Simulation summary

Within LDA, Si₅C₄Ge (I-4) (remark: doubtful) is found to have a direction-averaged hole mass mh (harmonic mean) of 0.708 m0.